Simulation summary

- a-SiO$_2$ slab with 4.1 surface OH per nm², bis(ethylcyclopentadienyl)ruthenium adsorbed on a full inhibitor layer of dichlorodimethylsilane (bound by SiMe2Cl2 + H* → SiC2H6Cl* + HCl; 2.8 per nm²), 1.45 nm² cell: transition-state theory on optB88-vdW//r²SCAN+rVV10 (remark: not checked against measurements; one patch of a glass that a learned potential made; the slab has a lower form; with estimated vibrations) base-10 logarithm of the rate constant for desorption of the intact molecule in s⁻¹ at 150 °C 9.5, base-10 logarithm of the rate constant for desorption of the intact molecule in s⁻¹ at 250 °C 11.2, base-10 logarithm of the rate constant for desorption of the intact molecule in s⁻¹ at 350 °C 12.3